[PBEsol (partly with r2SCAN force constants) + T-matrix and Boltzmann transport] GaN, O atom occupying a N lattice site, 1×10²⁰ cm⁻³ of defects in the +1 charge state, neglecting phonon-carrier scattering (remark: the same calculation in r2SCAN missed its lab check on dopants that give free carriers; the defect's scattering is probably a little low): in-plane (⊥ c) lattice thermal conductivity at room temperature = 186 W m-1 K-1, κph(300 K) along c = 179 W m-1 K-1
[rev-vdW-DF2] the reaction CHC(O)CHO* → CHC(O)CO* + H* on Cu(111): C-H separation at the saddle point for the dissociating bond = 1.54 Å, magnitude of the imaginary frequency at the transition state in the rigid-slab approximation = 581 cm^-1, Q_ads^TS (Bader, net) = -0.78 e, zero-point energy contribution to the forward activation barrier = -0.19 eV
[r2SCAN+rVV10] a free-standing (010) film of 4 cation layers cut from polar orthorhombic (Pca21) ZrO2, polar axis c, in-plane lattice relaxed, with areas as cut, bare (remark: not checked against measurements): ECN of cation layer 1 from each surface, averaged over the two sides = 5.4, ECN of cation layer 2 from each surface, averaged over the two sides = 6.8
[HSE06//r2SCAN+rVV10] HF-exposed β-Si₃N₄(0001) with 6.0 NH₂/nm² and 6.0 NH/nm², after 1.3 HF/nm² had adsorbed, A = 1.50 nm² per surface cell: shift of the vacuum level from the unmodified surface, relative to the potential deep in the slab = 0.46 eV
[r2SCAN+rVV10] clean Ru(0001), C atom (bonded to 3 H and N; one of 4 alike) of intact adsorbed Hf(NEtMe)4, surface concentration Γ = 0.63 nm⁻²: shortest C–H bond = 1.09 Å, largest bonded C–H distance = 1.12 Å, length of the C–N bond = 1.46 Å, z coordinate relative to the highest non-hydrogen atom of the slab without adsorbate = 2.8 Å
[r2SCAN with a full core hole] amorphous multicomponent oxide with In, Ga and Zn cations in a mole ratio of 2:1:1, O atom (neighbours Zn at 1.98 Å (which has 5 O), In at 2.02 Å (5 O), In at 2.15 Å (6 O); 3.02 Å from the defect) at an O vacancy (charge 0; the missing O was bonded to 2 In and 1 Ga; nearest metals Ga at 1.6 Å, In at 1.9 Å, In at 2.6 Å, Zn at 2.7 Å and Zn at 2.9 Å), broadening of 1 eV, energy axis shifted so the ZnO peak matches experiment (remark: not checked against measurements; a learned potential made the glass): peak absorption cross section at the oxygen K edge (1st peak out of 3) = 0.71 Mb, cross section at the 2nd of 3 maxima in the O K-edge NEXAFS = 0.61 Mb, σ_abs at the 3rd of 3 O K-edge peaks = 0.66 Mb
[LAK] N on O's site in a stack of monoclinic HfO₂(010) between TiN(001) electrodes with 7.5 more O per nm², d = 1.5 Å from the electrode's outermost plane, interface 1, 1 Hf + 1 Ti coordination, 9.4×10¹³ cm^-2 (remark: one site in one model; includes a wider rearrangement of the stack; not checked against measurements): formation energy at the Fermi energy of the electrode, using N₂ and O₂ molecules as chemical potential references = 3.60 eV
[r2SCAN] low-density a-InGaZnO₄ model with ρ = 5.53 g·cm⁻³, O atom (bonded to 1 Ga and 2 Zn; 2.59 Å from the defect) at an O vacancy (charge 0; the missing O was bonded to 1 In, 1 Ga and 1 Zn; nearest metals Ga at 1.6 Å, In at 1.8 Å, Zn at 1.9 Å, Zn at 3.1 Å and Zn at 3.1 Å) (remark: such values missed their lab check; a learned potential made the glass; includes a lasting rearrangement of the glass): ¹⁷O quadrupolar coupling constant C_Q = 4.95 MHz, ηQ = 0.52
[DLPNO-CCSD(T)/CBS//B3LYP-D4 plus ωB97M-V/SMD solvation] reaction Si(OH)₃-SiH₃ + F⁻ (Si-Si cleavage, aqueous, Si cluster model), 1 further explicit water, etchant at 1 mol/L, associative path (remark: this method missed its lab check; the change with temperature is unreliable; with so few waters the separated reactants lie too high, so the etchant seems too reactive): log10 of the pseudo-first-order Eyring rate constant per bond in s⁻¹ at 80 °C and 1 mol/L etchant = 9.9
[r2SCAN-D4/SMD//B3LYP-D4 with no outer waters] aqueous conversion of [Ti(H2PO2)(OH)3(H2O)2] (distorted octahedral, singlet, ligand bound by 1 O) to [Ti(H2PO2)(OH)3] (tetrahedral, singlet, ligand bound by 1 O), balanced by liquid water; ligand, in any protonation state: hypophosphite (remark: not checked against measurements): standard Gibbs energy change (ΔG°, 25 °C) = 19.6 kJ mol⁻¹
[PBE0-D3(BJ)//ωB97X-D3(BJ)] the gas-phase ion-pair formation e⁻ + SnMe3I → SnMe2I⁺ + CH3⁻ + e⁻ (remark: not checked against measurements): thermochemical threshold Eth(0 K) = 9.66 eV
[r2SCAN+rVV10] a shorted capacitor of tetragonal (P4mm) KNbO3 (001) between SrO-ended SrNbO3(001) electrodes, 17 cation planes thick, ending in NbO2, cubic perovskite SrNbO3 strained to fit the film, abrupt single-domain model (remark: not checked against measurements; sensitive to the k-mesh; carriers spilled into the film in r2SCAN+rVV10, so barriers and fields reflect a pinned band edge, not the interface; rough, as the potential in the film isn't linear): electric displacement D at the film center = 12.6 μC/cm²
[ωB97M-V//r2SCAN+rVV10] ZnF2(110), reaction Zn* + 2 F* + 2 HBr(g) → Zn vacancy + ZnBr2(g) + 2 HF(g) at a top Zn atom (originally bonded to 5 F), 1.65 nm² cell (remark: r2SCAN+rVV10 missed its lab check on which materials etch): overall reaction energy per atom removed = 2.15 eV
[harmonic transition-state theory on optB88-vdW//rev-vdW-DF2] the reaction CH3CH2CH2C* → CH3CH2CHC* + H* on Co(0001) (remark: the same calculation in rev-vdW-DF2 missed its lab check on barriers): log10 k_fwd (s⁻¹) at 200 °C = 7.5, log10 k_fwd (s⁻¹) at 300 °C = 8.4, log10 k_fwd (s⁻¹) at 400 °C = 9.1, 300 °C reverse rate constant per site at unit coverages, log10(k/s⁻¹) = 7.9
[rev-vdW-DF2] an adatom of Au on free-standing monolayer GeSe (puckered): most stable charge state for EF at midgap = -1 e
[r2SCAN+rVV10] a free-standing (111) film of 2 cation layers cut from monoclinic (P21/c) Hf0.5Zr0.5O2, Hf and Zr in alternate planes, with 4 H2O taken up on each face per 49 Å² cell (remark: not checked against measurements; sensitive to the arrangement of H): mean cation–anion bond length in cation layer 1 (numbered from the higher-vacuum-level side) = 2.134 Å, mean cation–anion bond length in cation layer 2 (numbered from the higher-vacuum-level side) = 2.134 Å
[ωB97M-V//ωB97X-D3(BJ)] the gas-phase ion-pair formation e⁻ + AlMe2(iPr) → AlMe(iPr)⁺ + CH3⁻ + e⁻ (remark: not checked against measurements): thermochemical threshold Eth(0 K) = 9.47 eV
[ωB97M-V//ωB97X-D3(BJ)] Sr + S⁺ dissociation channel of gas-phase SrS⁺ (remark: not checked against measurements): 0 K dissociation energy = 7.48 eV
[HSE06] 3C-SiC [F-43m], interstitial N, in its lowest form at each charge (remark: not checked against measurements): ΔEf (q = 0) at a hydrostatic volume change ΔV/V0 = -1.5% = 251 meV, ΔEf (q = 0) at a hydrostatic volume change ΔV/V0 = +1.5% = -243 meV, formation energy shift for q = 0 under -2% in-plane biaxial strain on (001), energetically preferred orientation = 35 meV, formation energy shift for q = 0 under +2% in-plane biaxial strain on (001), energetically preferred orientation = -637 meV, ΔE_form (-1% strain, uniaxial stress ∥ [110], q = 0, most stable orientation) = -5 meV, ΔE_form (+1% strain, uniaxial stress ∥ [110], q = 0, most stable orientation) = -170 meV
[CCSD(T)//ωB97X-D3(BJ)] the gas-phase dissociative electron attachment e⁻ + CoCl(CO)2 → CoCl(CO)⁻ + CO (remark: not checked against measurements): thermochemical threshold Eth(0 K) = -1.03 eV
[r2SCAN] NiAl [Pm3̄m], interstitial Cl atom, ground-state configuration, Cl adjacent to 2 Ni and 2 Al, for HCl reacting to give dissolved Cl and free H₂ (remark: not checked against measurements; the small cell strains the interstitial, raising its energy): solution energy without ZPE correction = 6.73 eV, ZPE-corrected solution energy = 6.75 eV
[r2SCAN+rVV10 with HSE06 band edges] h-BN, C atom occupying a B lattice site (remark: this method missed its lab check on levels): zero-phonon transition energy for hole capture by the q = 0 defect = 3.47 eV, dFC (hole capture, initial charge state 0) = 0.34 eV, mean phonon energy ħω for hole capture at q = 0 = 169 meV, lower bound on the HR factor for hole capture at charge 0 = 2.0, classical NMP hole-capture barrier (initial charge state 0) = 7.08 eV, emission FWHM at room temperature for hole capture in charge state 0 = 0.57 eV
[ωB97M-V//ωB97X-D3(BJ)] gaseous NbS, name: niobium monosulfide: contribution of niobium 5s atomic orbitals to the molecular orbital that loses an electron on vertical ionization = 63 %, contribution of niobium 4d atomic orbitals to the molecular orbital that loses an electron on vertical ionization = 28 %, contribution of sulfur 3p atomic orbitals to the molecular orbital that loses an electron on vertical ionization = 5 %, vacated-MO fraction outside the free atoms' occupied AO shells (vertical ionization) = 4 %, rms radius of the hole orbital for vertical ionization = 1.9 Å
[r2SCAN] junction formed by Os₂Al₃-type Ru₂Al₃(110) on bcc Mo(110), layers listed bottom to top, 13:3 commensurate supercell, up to 2.3% strain, close-packed directions misaligned by 1° between successive crystals (remark: this method missed its lab check; an idealized interface): Wad (Ru₂Al₃ on Mo) = 4.16 J/m²
[RPBE//r2SCAN+rVV10] hydroxylated monoclinic HfO2(-111), with 2.3 terminal OH and 2.3 bridging OH per nm², reaction O-H* + SiMe3(NMe2) → O-SiMe3* + HNMe2 (first ligand exchange), 1.31 nm² cell (remark: not checked against measurements): adsorption energy prior to reaction, negative for binding = 0.63 eV
[HSE06 on r2SCAN geometries] indium gallium oxide (amorphous, 1 In per 1 Ga), O atom (bonded to 1 In and 2 Ga; 3.75 Å from the defect) at interstitial H (charge -1; as H on metal; nearest metals In at 1.9 Å, In at 2.0 Å, Ga at 2.6 Å, In at 2.9 Å and Ga at 3.4 Å) (remark: such values missed their lab check; a learned potential made the glass; usually not the lowest form at this charge; includes a lasting rearrangement of the glass): ¹⁷O quadrupolar coupling constant C_Q = 6.17 MHz
[ωB97X-D3(BJ)] gaseous SbO(OH)2⁻, singlet, anion of: dihydroxooxoantimony: Hirshfeld charge q(Sb) = 0.28 e, Hirshfeld charge of the lone O atom attached to the central Sb atom = -0.64 e, Hirshfeld charge per hydroxo ligand = -0.32 e
[rev-vdW-DF2] amorphous SiO2 with 4.1 OH per nm², band of the symmetric Si-Cl stretch of Cl bonded to Si (mixed with the motion of the slab's own bonds; skeletal bend at Si bonded to three Cl and O; one mode per cell) at the reacting site after the step O-H* + SiCl4 → O-SiCl3* + HCl, 1.5 nm² cell (remark: one small patch, and a learned potential made the glass; the product may have lower forms): mean internuclear distance r of the bonds taking part in the stretch = 2.044 Å
[r2SCAN-D4//ωB97X-D3(BJ)] splitting of a free WF₄Cl molecule into neutral WF₃Cl and F fragments (remark: not checked against measurements; a ground state's spin is unsure): bond dissociation energy at 0 K = 5.03 eV
[r2SCAN-D4//ωB97X-D3(BJ)] gas-phase ligand exchange InCp + Al(CH3)3 → In(CH3) + Al(CH3)2Cp (remark: not checked against measurements): enthalpy of reaction at 298 K = 106.3 kJ mol⁻¹
[r2SCAN+rVV10] a shorted capacitor of polar (Pca21) Hf0.5Zr0.5O2 (111) between Au(111) electrodes, 6 cation planes thick, ordered alloy, fcc Au strained to fit the film, abrupt single-domain model, polarization counted from cubic fluorite, at the interface that the polarization points away from (remark: not checked against measurements; the electrode is strained by up to 7.2%; an electrode reconstructed): 2D density of O(film)···Au(electrode) close contacts = 4.4 per nm², closest O(film)···Au(electrode) contact = 2.20 Å, avg. contact length, film O to electrode Au = 2.24 Å, 2D density of Zr(film)···Au(electrode) close contacts = 6.6 per nm², closest Zr(film)···Au(electrode) contact = 3.10 Å, avg. contact length, film Zr to electrode Au = 3.27 Å
[rev-vdW-DF2 with HSE06 band edges] rhombohedral InSe, interstitial Cu atom, atoms exchanged with reservoirs of the pure elements (remark: a lower state may be missing; not checked against measurements): formation energy with the Fermi level at midgap = 0.94 eV, stable charge state q at midgap EF = 1 e